First-principles data

With r²SCAN, we obtain for CaHo2MgSe4 (I4/mmm) an energy of formation of -1.88 eV per atom.
Calculations on Cu2GaBS4 (I-4) with r2SCANh yield an energy of formation of -0.61 eV per atom.
With HSE06, we obtain for CsK₃Sn₂Cl₈ (P1, #1) a theoretical band gap of 3.85 eV.
Calculations on Al₃VO₆ (R3, #146) with r2SCAN+U yield a density of 4.23 g/cm³ and an energy above competing phases of 31 meV/atom.
Calculations on LaMgNTe (R3m, #160) with HSE06+D3 yield a net moment of 0.00 μB per atom.
Calculations on K2Mo3O10 (C2/c) with HSE06 yield a theoretical least direct gap of 4.85 eV.
With revTPSS, we obtain for A15 Nb₃Ir a net moment of 0.00 μB per atom.
Calculations on RaCuO₂ (P4/mmm, #123) with r2SCAN+U yield a theoretical least direct gap of 0.88 eV.
Calculations on the (010) surface of Nb2BC (Cmcm) with r2SCAN+rVV10 yield a surface energy of 2.52 J/m².
With r²SCAN, we obtain for Ni₈GaSi₁₅ (F-43m, #216) a density of 5.09 g/cm³, an energy above competing phases of -6 meV/atom, a cohesive energy of 4.95 eV/atom and a states at Fermi level of 0.23 per eV per atom.
Calculations on Na₂Ti₃Te₂ (I4/mmm, #139) with r2SCAN+rVV10 yield a volume of 23.6 Å³ per atom.
With r²SCAN, we obtain for Pd₂GaSb (P2₁/c, #14) a shear modulus of 37 GPa and a Young's modulus of 100 GPa.
Calculations on the (0001) face of silver niobium oxide (AgNbO₃) (R-3, #148) (against: water) with r2SCAN+rVV10 yield a semilocal ionisation energy of 5.47 eV and a semilocal electron affinity of 2.81 eV.
With r2SCAN+rVV10, we obtain for KZr₂SbTe₂ (P-3m1, #164) a bulk modulus of 51 GPa.
Calculations on Nd2MgSiO6 (P21/c) with r²SCAN yield a volume of 10.8 Å³ per atom.
With r²SCAN, we obtain for Zr4Au2C3 (P4/mmm) (remark: the magnetic order is undecided) a largest atomic moment of 0.40 μB, a magnetisation of 0.05 T, a size of the spin polarisation at Fermi level of 13 % and a lead of parallel spins over the best other order of 2 meV per magnetic atom.